Simulation summary

We ran r2SCAN on Ca7O6S in #148 and found that its volume is 15.1 Å³ per atom.

We ran r2SCAN on Sc2ReAl in #225 and found that its calculated E_gap is 0.00 eV.

We ran HSE06 on CrTaO4 in P2/m (temperature: 300) (remark: without scattering by spins) and found that its lattice thermal conductivity (LTC) along the highest-LTC direction, HSE06-BTE, 300 K is 33.93 W m-1 K-1, its mean lattice contribution to the thermal conductivity at 300 K with all elements monoisotopic (Boltzmann equation, HSE06) is 16.66 W m-1 K-1, its aa component of the lattice thermal conductivity tensor at 300 K (phonon Boltzmann equation, DFT-HSE06) is 8.20 W m-1 K-1, its lattice thermal conductivity along the b axis at 300 K from the Boltzmann transport equation with HSE06 is 33.93 W m-1 K-1 and its lattice thermal conductivity along the c axis at 300 K (BTE, HSE06) is 7.71 W m-1 K-1.

We ran rev-vdW-DF2 on pilsenite (Bi4Te3) in R-3m and found that its mass density is 8.31 g/cm3, its formation energy with respect to competing phases is -10 meV per atom and its DOS(EF) is 0.023 per eV per atom. In experiments on Bi4Te3 (R-3m), the density is 8.45 g/cm³ (pilsenite).

When Mg2Al3Si5 in #6 is calculated with r2SCAN, the magnetic moment is 0.00 μB/atom.

We ran r2SCAN on PtSeS in #216 (temperature: 300) and found that its lattice thermal conductivity along the most conductive direction at 300 K (BTE, r2SCAN) is 36.57 W m-1 K-1, its average lattice thermal conductivity κL at 300 K without isotope scattering (Boltzmann transport equation, r2SCAN) is 37.82 W m-1 K-1, its 4-phonon to total scattering rate ratio for heat-carrying modes (phonon BTE, r2SCAN, 300 K) is 6.0 %, its phonon MFP at 50% of cumulative κL at 300 K from the Boltzmann transport equation with r2SCAN is 430.9 nm, its a-axis lattice thermal conductivity at 300 K (r2SCAN, phonon BTE) is 36.57 W m-1 K-1 and its b-axis lattice thermal conductivity at 300 K from the Boltzmann transport equation with r2SCAN is 36.57 W m-1 K-1.

When HfSnO4 in #7 is calculated with DD-RSH-CAM with spin-orbit coupling, the offset of the lowest direct gap above the band gap calculated with DD-RSH-CAM is 0.08 eV.

We ran anisotropic Eliashberg theory in r2SCAN on Ho4SnTe3 in #139 and found that its Tc within anisotropic Migdal-Eliashberg theory at the r2SCAN level is 0.0 K.

When CsPrS2 in #166 is calculated with PBEsol, with the gap widened to HSE06's (remark: 4f levels left out), the ε∞ (scissor-corrected to the HSE06 gap) is 4.6 and the static dielectric constant ε0 with a scissor correction to the HSE06 gap is 15.2.

We ran HSE06 on antipolar orthorhombic ZrO2 and found that its calculated E_gap is 5.17 eV. Experimentally, ZrO2 (phase not stated) has a band gap of 5.8 eV (gate oxide).

We ran r2SCAN on CsKSb in #62 and found that its electronic part of the relative permittivity at the r²SCAN level is 6.58.

We ran r2SCAN on SrGe2O5 in P-1 and found that its magnetic moment is 0.00 μB/atom.

When Pb7Mn2Si6O21 in #155 is calculated with HSE06, the calculated smallest direct band-gap energy Eg,dir is 3.65 eV.

We ran r2SCAN on Hf3TaPbBi3 in R3 and found that its mass density is 13.90 g/cm3, its formation energy with respect to competing phases is 162 meV per atom, its atomisation energy per atom is 4.62 eV per atom and its DOS(EF) is 0.37 per eV per atom.

When MgTa2N3 in #193 is calculated with r2SCAN, the magnetic moment is 0.00 μB/atom.

We ran r2SCAN on Zr2S in #194 and found that its bulk modulus B is 125 GPa.

When Fe2Co in #164 is calculated with r2SCAN, the calculated E_gap is 0.00 eV.

We ran r2SCAN on SrGa2P2 in #10 and found that its bulk modulus B is 64 GPa.

When CuGe3Si in P-3m1 (gap: HSE06, wavelength: 365, period: 100, width: 27, height: 150) is calculated with r2SCAN, with independent particles, the refractive index n of the film at 365 nm is 3.85 and the 365 nm k value of the film is 2.32.

We ran HSE06 on PtSiS3 in #12 and found that its calculated smallest direct band-gap energy Eg,dir is 2.84 eV.

We ran r2SCAN on Zn3AlSbTe3 in #31 and found that its bulk modulus B is 51 GPa.

We ran HSEsol on IrB in #216 and found that its E_form is 0.08 eV per atom.

We ran AMSET without the carriers' screening of phonons (r2SCAN's bands fitted to HSE06's, with spin-orbit coupling) on MgCdSb2 in #19 (temperature: 900, bands: hse06, carriers: holes, doping: 19) and found that its AMSET thermopower at 900 K for 10¹⁹ cm⁻³ hole doping is 377 uV/K, its (S²σ)_max for hole doping (AMSET, T = 900 K) is 20.5 μW/(cm K²), its maximum p-type power factor along the best axis at 900 K from AMSET is 25.1 μW/(cm K²), its AMSET peak σS² along the most favorable axis divided by σS² along the least favorable axis at equal p-type doping and 900 K is 1.6 and its peak p-type ZT at 900 K with an assumed lattice thermal conductivity is 1.10.

We ran r2SCANh on MnV2O6 in #136 and found that its magnetic moment is 0.56 μB/atom.

When VO(OH) in #36 (temperature: 300) is calculated with r2SCAN+rVV10 (remark: without scattering by spins), the lattice thermal conductivity along the most conductive direction at 300 K (BTE, r2SCAN) is 27.47 W m-1 K-1, the average lattice thermal conductivity κL at 300 K without isotope scattering (Boltzmann transport equation, r2SCAN) is 19.76 W m-1 K-1, the a-axis lattice thermal conductivity at 300 K (r2SCAN, phonon BTE) is 27.47 W m-1 K-1, the b-axis lattice thermal conductivity at 300 K from the Boltzmann transport equation with r2SCAN is 5.51 W m-1 K-1 and the κL,c(300 K) from DFT (r2SCAN) + phonon BTE is 26.22 W m-1 K-1.

We ran r2SCAN on CoAl3O6 in R3 and found that its bulk modulus B is 259 GPa.

We ran r2SCAN on a perovskite MnVO3(120) slab in #62 and found that its surface energy per unit area is 0.82 J m⁻².

We ran r2SCAN on LaPaO4 in #166 and found that its bulk modulus B is 188 GPa.

When La4InS3 in #221 is calculated with PBEsol, the mass density is 5.92 g/cm3 and the DOS(EF) is 0.31 per eV per atom.

When SrLu2O4 in #63 is calculated with r2SCAN, the G is 74 GPa and the modulus of elasticity in tension is 188 GPa.

When Sr3Mg3Pt5TiO18 in #149 (temperature: 300) is calculated with r2SCAN, the lattice thermal conductivity along the most conductive direction at 300 K (BTE, r2SCAN) is 9.94 W m-1 K-1, the average lattice thermal conductivity κL at 300 K without isotope scattering (Boltzmann transport equation, r2SCAN) is 7.43 W m-1 K-1, the 4-phonon to total scattering rate ratio for heat-carrying modes (phonon BTE, r2SCAN, 300 K) is 7.8 %, the phonon MFP at 50% of cumulative κL at 300 K from the Boltzmann transport equation with r2SCAN is 23.9 nm, the a-axis lattice thermal conductivity at 300 K (r2SCAN, phonon BTE) is 9.94 W m-1 K-1 and the b-axis lattice thermal conductivity at 300 K from the Boltzmann transport equation with r2SCAN is 9.94 W m-1 K-1.

When MgZnAl2Sb2Te2 in #31 is calculated with MPB, on r2SCAN with the gap of HSE06, the smallest distance between the centers of two waveguides for 633 nm light is 514 nm.